Computed values

Q: What does GGA-PBEsol give for bct In?
A: The density of states within about 0.2 eV of the Fermi level is 0.419 states/eV per atom and the mean Fermi velocity is 15.87 10⁵ m/s.

Task: estimate the optB86b-vdW result for monoclinic In3BN2P2 [Pm] (with the lattice vectors of Ga3BN2P2).
Answer: density of states within about 0.2 eV of the Fermi level 0.057 states/eV per atom

Task: estimate the r²SCAN result for orthorhombic Mo5Pt [Cmmm].
Answer: density of states within about 0.2 eV of the Fermi level 0.955 states/eV per atom, Drude plasma energy (mean over directions) 4.965 eV and resistivity times mean free path, ρλ (mean over directions) 8.553 10⁻¹⁶ Ω m²

Task: estimate the GGA-PBEsol result for cubic BaSrRhNiO6 [F-43m].
Answer: density of states within about 0.2 eV of the Fermi level 0.579 states/eV per atom, spin polarisation near the Fermi level -44.28 %, shear modulus (Hill average) 64.07 GPa, Young's modulus (Hill average) 167.0 GPa, elastic constant C11 197.2 GPa and elastic constant C12 113.9 GPa

Task: estimate the DFT-LDA result for Sc3Zn2Ge [P-3m1].
Answer: density of states within about 0.2 eV of the Fermi level 0.569 states/eV per atom

Task: estimate the r²SCAN result for hexagonal ScCu2In3 [P6/mmm].
Answer: density of states within about 0.2 eV of the Fermi level 0.344 states/eV per atom

Task: estimate the DFT-LDA result for tetragonal LaIrGaN [P4/nmm] (with the lattice vectors of LaPtGaN).
Answer: density of states within about 0.2 eV of the Fermi level 0.393 states/eV per atom

Task: estimate the HISS result for hexagonal Ti2Al [P6_3/mmc].
Answer: density of states within about 0.2 eV of the Fermi level 0.650 states/eV per atom